1. KAgCoCl6 (space group C2, no. 5): r2SCAN+U+rVV10 distance to the next valence band of its spin 0.00 eV
2. TiReSi (space group P-62m, no. 189): DFT-r2SCAN interband ε2 (0.5 eV) 27, interband ε2 (0.75 eV) 11, interband ε2 (1 eV) 14, interband ε2 (1.25 eV) 18, interband ε2 (1.5 eV) 19, interband ε2 (2 eV) 35
3. Ni3PtCu (space group C2/m, no. 12): DFT-r2SCAN net moment 0.44 μB per atom
4. Cr2GeSe4 (space group Pnma, no. 62): DFT-r2SCAN net moment 0.86 μB per atom
5. BaPt2Si2 (space group Fddd, no. 70): DFT-r2SCAN electrons per atom (filled shells, Ba 5p) 6.0, band centre from the Fermi level (filled shells, Ba 5p) -13.69 eV, electrons per atom (filled shells, Pt 5d) 9.0, band centre from the Fermi level (filled shells, Pt 5d) -4.35 eV, electrons per atom (filled shells, Si 3p) 3.0, band centre from the Fermi level (filled shells, Si 3p) -3.84 eV
6. AcBrF2 (space group Cmcm, no. 63): DFT-r2SCAN field gradient Vzz (F) -2.35 ×10²¹ V/m², field gradient's asymmetry (F) 0.16
7. KLiRuCl6 (space group P-31c, no. 163): r2SCAN+rVV10 mean electron mass 15.00 electron masses
8. C14H10Br2Cu2N4 (space group C2/c, no. 15): r2SCAN+rVV10 electrons per atom (filled shells, Cu 3d) 9.7, band centre from the valence band top (filled shells, Cu 3d) -1.49 eV, electrons per atom (filled shells, C 2p) 2.4, band centre from the valence band top (filled shells, C 2p) -6.28 eV, electrons per atom (filled shells, N 2p) 3.2, band centre from the valence band top (filled shells, N 2p) -5.87 eV